YHBrCl [R3m]
functional: r²SCAN+rVV10
zz component of the Br electric-field-gradient tensor in its principal axis system: 4.91 ×10²¹ V/m²
EFG asymmetry (Br): 0.00
Br quadrupolar coupling constant CQ (absolute value): 36.6 MHz
highest ν_NQR(Br): 18.3 MHz
zz component of the Cl electric-field-gradient tensor in its principal axis system: 0.45 ×10²¹ V/m²
EFG asymmetry (Cl): 0.00